r²SCAN run on VAl13 (space group C2/m) finished: width of hyperbolic range = 0.00 eV, mean interband ε2 from 800 to 2500 nm = 104
r²SCAN run on NiGe2 (space group #12) finished: width of hyperbolic range = 0.00 eV, mean interband ε2 from 800 to 2500 nm = 38
r²SCAN run on YZr2In (space group P4/mmm) finished: width of hyperbolic range = 0.00 eV, mean interband ε2 from 800 to 2500 nm = 42
r²SCAN run on BaPdAg2In (space group #44) finished: width of hyperbolic range = 0.00 eV, mean interband ε2 from 800 to 2500 nm = 33
r²SCAN run on La3Ga2Al9 (space group Immm) finished: width of hyperbolic range = 0.00 eV, mean interband ε2 from 800 to 2500 nm = 57
r²SCAN run on CaIrZnIn (space group #12) finished: width of hyperbolic range = 0.00 eV, mean interband ε2 from 800 to 2500 nm = 33
r²SCAN run on YSc2Pd4In (space group #166) finished: width of hyperbolic range = 0.00 eV, mean interband ε2 from 800 to 2500 nm = 33
r²SCAN run on double hexagonal close-packed Y finished: width of hyperbolic range = 0.00 eV, mean interband ε2 from 800 to 2500 nm = 29